Simulation summary

| Formula | Space group | Case | Functional | H-induced change in net cell magnetic moment (one atom added) [μB] |
|---|---|---|---|---|
| cubic LiCa₆Cu₂₂ intermetallic | Fm3̄m, #225 | H at an interstitial site (Hᵢ) | r²SCAN | 0.00 |
| rhombohedral Ti₇Nb₃MoB₁₂C₅ | R3m, #160 | H at an interstitial site (Hᵢ) | r²SCAN | 0.00 |
| half-Heusler TaIrGe | - | H at an interstitial site (Hᵢ) | BEEF-vdW | 0.00 |
| hexagonal Ni₃InGa₂ intermetallic | P6/mmm, #191 | H at an interstitial site (Hᵢ) | r²SCAN | 0.00 |